Computed values

[r2SCAN] tungsten disilicide (I4/mmm), La substituting for W: Bader charge of La = 0.82 e, magnetic moment of La = 0.0 μB, relaxation volume = 22.1 Å³, shortest La-Si distance = 2.74 Å, shortest La-W distance = 3.26 Å